Rh$_2$PtZn$_3$ (P4/mmm) by r2SCAN => field gradient Vzz (Pt) -5.28 ×10²¹ V/m², field gradient's asymmetry (Pt) 0.00
Hf$_2$CoSi$_2$ (P4/mbm) by r²SCAN + SOC => magnetic anisotropy constant -0.48 MJ/m³, magnetic anisotropy energy -0.23 meV per magnetic atom